{"formula": "Pt3Au", "sg": "Pmmm", "case": "(110) surface, d_slab = 4.6 Å", "xc": "WC", "remark": "doubtful", "density of states N(E) averaged over approximately EF ± 0.2 eV [states/eV per atom]": 1.709}
{"formula": "YbCdSn", "sg": "P-62m", "case": "(10-10) surface, d_slab = 19.4 Å", "xc": "r2SCAN", "remark": "doubtful", "density of states N(E) averaged over approximately EF ± 0.2 eV [states/eV per atom]": 3.106}
{"formula": "Ti3CuAl2", "sg": "P2/m", "case": "(001) surface, d_slab = 6.8 Å", "xc": "PBEsol", "density of states N(E) averaged over approximately EF ± 0.2 eV [states/eV per atom]": 1.218}
{"formula": "Ba3Zn4Ge2", "sg": "C2/m", "case": "(110) surface, 4.1 Å film", "xc": "r²SCAN+SOC", "remark": "doubtful", "density of states N(E) averaged over approximately EF ± 0.2 eV [states/eV per atom]": 0.361}
{"formula": "Ag9Cu", "sg": "P4/m", "case": "(101) surface, 13.5 Å film", "xc": "HSE06", "remark": "doubtful: the k-mesh, or the interpolation on it, may be too coarse", "density of states N(E) averaged over approximately EF ± 0.2 eV [states/eV per atom]": 0.253}
{"formula": "CrCo2", "sg": "Cmcm", "case": "(010) surface, 12.8 Å film", "xc": "AM05", "density of states N(E) averaged over approximately EF ± 0.2 eV [states/eV per atom]": 1.210, "spin polarization near EF [%]": -5.93, "highest spin moment of any atom [μ_B]": 0.949}
{"formula": "AuAg4In", "sg": "Cmmm", "case": "(010) surface, d_slab = 12.5 Å", "xc": "r2SCAN", "remark": "doubtful", "density of states N(E) averaged over approximately EF ± 0.2 eV [states/eV per atom]": 0.260}
{"formula": "Mn2Fe5Co", "sg": "P-6m2", "case": "(11-20) surface, d_slab = 6.1 Å", "xc": "r2SCAN", "density of states N(E) averaged over approximately EF ± 0.2 eV [states/eV per atom]": 0.690, "spin polarization near EF [%]": -59.40, "highest spin moment of any atom [μ_B]": 4.219}
{"formula": "TiAu2Al", "sg": "P4/mmm", "xc": "OFR2", "density of states N(E) averaged over approximately EF ± 0.2 eV [states/eV per atom]": 0.496, "mean Fermi speed [10⁵ m/s]": 5.763, "spin polarization near EF [%]": 18.31, "highest spin moment of any atom [μ_B]": 0.784}
{"formula": "Mg3Ga2Al", "case": "(010) film, about 7 Å thick ({001} on the underlying tetragonal axes)", "xc": "r2SCAN", "density of states N(E) averaged over approximately EF ± 0.2 eV [states/eV per atom]": 0.386}
{"formula": "Pt2AuZn7", "sg": "P3m1", "case": "(11-20) surface, d_slab = 4.3 Å", "xc": "PBEsol", "remark": "doubtful", "density of states N(E) averaged over approximately EF ± 0.2 eV [states/eV per atom]": 0.346}
{"formula": "Ba4TeI4", "sg": "C2/m", "case": "(001) surface, d_slab = 10.3 Å", "xc": "BEEF-vdW", "density of states N(E) averaged over approximately EF ± 0.2 eV [states/eV per atom]": 0.551}
{"formula": "NiSi2", "sg": "Fm-3m", "xc": "LDA", "density of states N(E) averaged over approximately EF ± 0.2 eV [states/eV per atom]": 0.296, "mean Fermi speed [10⁵ m/s]": 6.778}
{"formula": "Ti3MoRh", "sg": "Cmcm", "case": "(001) surface, 4.4 Å film", "xc": "vdW-DF-C09", "density of states N(E) averaged over approximately EF ± 0.2 eV [states/eV per atom]": 0.930}
{"formula": "Ti4C3Bi", "sg": "R-3m", "xc": "r²SCAN+SOC", "density of states N(E) averaged over approximately EF ± 0.2 eV [states/eV per atom]": 0.674}
{"formula": "Au2Cu3InSn6", "sg": "P-3m1", "case": "(10-10) surface, d_slab = 11.2 Å", "xc": "HSE06", "density of states N(E) averaged over approximately EF ± 0.2 eV [states/eV per atom]": 0.322}
{"formula": "SrPdIn", "sg": "Pnma", "case": "(001) surface, d_slab = 8.5 Å", "xc": "r2SCAN", "density of states N(E) averaged over approximately EF ± 0.2 eV [states/eV per atom]": 0.644}
{"formula": "ZrAuZn2", "sg": "F-43m", "case": "(110) surface, d_slab = 6.8 Å", "xc": "HSE06", "density of states N(E) averaged over approximately EF ± 0.2 eV [states/eV per atom]": 0.450}
{"formula": "Sc3AsS2", "sg": "P-3m1", "case": "(10-10) surface, 9.6 Å film", "xc": "PBEsol", "density of states N(E) averaged over approximately EF ± 0.2 eV [states/eV per atom]": 0.566}
{"formula": "Ti2TaMo2", "sg": "R-3m", "case": "(0001) surface, d_slab = 13.9 Å", "xc": "r²SCAN+SOC", "density of states N(E) averaged over approximately EF ± 0.2 eV [states/eV per atom]": 1.159}
{"formula": "ScPdP", "sg": "P-62m", "case": "(10-10) surface, d_slab = 22.6 Å", "xc": "HISS", "density of states N(E) averaged over approximately EF ± 0.2 eV [states/eV per atom]": 0.188}
{"formula": "Sr2PdAg", "case": "(110) film, thickness of about 13 Å, with substitution of the outermost Ag by Au", "xc": "HSE06", "remark": "doubtful", "density of states N(E) averaged over approximately EF ± 0.2 eV [states/eV per atom]": 0.427}
{"formula": "PdGa3", "case": "(100) film, thickness of about 8 Å, with substitution of the outermost Ga by Cd", "xc": "PBEsol", "density of states N(E) averaged over approximately EF ± 0.2 eV [states/eV per atom]": 0.376}
{"formula": "CaNiSi2", "sg": "Cmcm", "case": "(001) surface, d_slab = 7.8 Å", "xc": "LDA", "density of states N(E) averaged over approximately EF ± 0.2 eV [states/eV per atom]": 0.527}
{"formula": "Ti4AuIn3", "sg": "P4/mmm", "xc": "r²SCAN+SOC", "density of states N(E) averaged over approximately EF ± 0.2 eV [states/eV per atom]": 0.809}
{"formula": "Eu5Pd2", "sg": "C2/c", "case": "(100) surface, d_slab = 8.2 Å", "xc": "r2SCAN", "density of states N(E) averaged over approximately EF ± 0.2 eV [states/eV per atom]": 1.204, "spin polarization near EF [%]": 61.80, "highest spin moment of any atom [μ_B]": 6.671}
{"formula": "NbMo", "sg": "Fd-3m", "xc": "r2SCAN", "density of states N(E) averaged over approximately EF ± 0.2 eV [states/eV per atom]": 0.630, "mean Fermi speed [10⁵ m/s]": 7.800}
{"formula": "Nb5CrMn4", "sg": "P4/mmm", "xc": "r2SCAN", "density of states N(E) averaged over approximately EF ± 0.2 eV [states/eV per atom]": 0.415, "spin polarization near EF [%]": -31.79, "highest spin moment of any atom [μ_B]": 1.086}
{"formula": "MoRu3Si2", "sg": "P4/mmm", "case": "(101) surface, d_slab = 11.0 Å", "xc": "HSE06", "density of states N(E) averaged over approximately EF ± 0.2 eV [states/eV per atom]": 0.414}
{"formula": "BaMnFeP2", "case": "(100) film, thickness of about 8 Å, with substitution of the outermost Mn by Co", "xc": "r2SCAN", "density of states N(E) averaged over approximately EF ± 0.2 eV [states/eV per atom]": 0.388, "spin polarization near EF [%]": 15.28, "highest spin moment of any atom [μ_B]": 2.658}
{"formula": "Mg3YZn3", "sg": "P6_3/m", "case": "(0001) surface, d_slab = 4.5 Å", "xc": "r²SCAN+D3(BJ)-ATM", "remark": "doubtful", "density of states N(E) averaged over approximately EF ± 0.2 eV [states/eV per atom]": 0.438}
{"formula": "HfTi3C2N2", "sg": "P4mm", "xc": "vdW-DF-C09", "density of states N(E) averaged over approximately EF ± 0.2 eV [states/eV per atom]": 0.278}